First-principles data

InAl3P3Bi [P3m1] / HSE / lowest optical phonon frequency at Γ (imaginary shown as negative) 40.91 cm-1